Simulation summary

Calculations on CuPF6 (Fm-3m) with r2SCAN shifted to the HSE06 gap yield a refractive index at long wavelengths of 1.39, an electronic permittivity of 1.95, a refractive index at 589 nm of 1.41, a Abbe number of 50, an onset of direct absorption at 1 per μm of 3.90 eV and a theoretical onset above band gap of 0.42 eV.
Calculations on Cs3Pb2PaTe6 (C2/m) with r2SCAN+rVV10 shifted to the HSE06 gap yield a refractive index at long wavelengths of 2.68, an electronic permittivity of 7.20, a refractive index at 589 nm of 3.19, a birefringence at long wavelengths of 0.292, a birefringence at 589 nm of 0.672 and an onset of direct absorption at 1 per μm of 2.22 eV.
Calculations on Ba2PbCeO6 (R-3) with r2SCAN shifted to the HSE06 gap yield a refractive index at long wavelengths of 2.12, an electronic permittivity of 4.48, a refractive index at 589 nm of 2.19, a birefringence at long wavelengths of 0.029, a birefringence at 589 nm of 0.031 and a Abbe number of 21.
With r2SCAN+rVV10 shifted to the HSE06 gap, we obtain for ordered CrSI0.5Br0.5 (Pmm2) a refractive index at long wavelengths of 2.71, an electronic permittivity of 7.37, a refractive index at 589 nm of 3.15, a birefringence at long wavelengths of 0.383, a birefringence at 589 nm of 0.737 and an onset of direct absorption at 1 per μm of 1.58 eV.
With r2SCAN shifted to the HSE06 gap, we obtain for Ba2SmCu3O6 (P4/mmm) a refractive index at long wavelengths of 2.19, an electronic permittivity of 4.82, a refractive index at 589 nm of 2.32, a birefringence at long wavelengths of 0.313, a birefringence at 589 nm of 0.424 and an onset of direct absorption at 1 per μm of 2.88 eV.
With r2SCAN+rVV10 shifted to the HSE06 gap, we obtain for Al2GeBr8 (C2/m) a refractive index at long wavelengths of 1.94, an electronic permittivity of 3.77, a refractive index at 589 nm of 2.01, a birefringence at long wavelengths of 0.093, a birefringence at 589 nm of 0.106 and a Abbe number of 20.
With r2SCAN+rVV10 shifted to the HSE06 gap, we obtain for TlCuCdS2 (P2/c) a refractive index at long wavelengths of 2.62, an electronic permittivity of 6.85, a refractive index at 589 nm of 2.89, a birefringence at long wavelengths of 0.196, a birefringence at 589 nm of 0.314 and an onset of direct absorption at 1 per μm of 2.60 eV.
Calculations on K2NpSnS4 (P2/m) with r2SCAN+rVV10 shifted to the HSE06 gap yield a refractive index at long wavelengths of 2.56, an electronic permittivity of 6.57, a refractive index at 589 nm of 2.61, a birefringence at long wavelengths of 0.502, a birefringence at 589 nm of 0.409 and an onset of direct absorption at 1 per μm of 1.35 eV.
With r2SCAN+U+rVV10 shifted to the HSE06 gap, we obtain for CsCdMnCl6 (C2) a refractive index at long wavelengths of 1.76, an electronic permittivity of 3.10, a refractive index at 589 nm of 1.92, a birefringence at long wavelengths of 0.166, a birefringence at 589 nm of 0.275 and an onset of direct absorption at 1 per μm of 2.10 eV.
Calculations on CaCoO3 (P21/m) with r2SCAN+U shifted to the HSE06 gap yield a refractive index at long wavelengths of 2.83, an electronic permittivity of 8.03, a refractive index at 589 nm of 3.81, a birefringence at long wavelengths of 0.604, a birefringence at 589 nm of 1.657 and an onset of direct absorption at 1 per μm of 2.15 eV.
Calculations on CsTb5S8 (C2/m) with r2SCAN+rVV10 shifted to the HSE06 gap yield a refractive index at long wavelengths of 2.29, an electronic permittivity of 5.23, a refractive index at 589 nm of 2.41, a birefringence at long wavelengths of 0.098, a birefringence at 589 nm of 0.123 and a Abbe number of 13.
Calculations on BaSr2RhO6 (P21/c) with r2SCAN shifted to the HSE06 gap yield a refractive index at long wavelengths of 2.58, an electronic permittivity of 6.66, a refractive index at 589 nm of 3.35, a birefringence at long wavelengths of 0.062, a birefringence at 589 nm of 0.640 and an onset of direct absorption at 1 per μm of 1.59 eV.